Simulation summary

Cd8Zn8SbSe11Te4 [Fmm2, No. 42]; GGA-PBE (remark: doubtful); largest atomic spin magnetic moment 0.021 μB